formula  space group  system  theory  remark  transition level above valence band (+2/0) [eV]  transition level below conduction band (+2/0) [eV]  transition level above valence band (0/-1) [eV]  transition level below conduction band (0/-1) [eV]  transition level above valence band (-1/-2) [eV]  transition level below conduction band (-1/-2) [eV]
wurtzite ZnS  P63mc  Zn vacancy  DFT-HSE06  further charges may be stable  0.62  2.81  0.88  2.56  1.03  2.40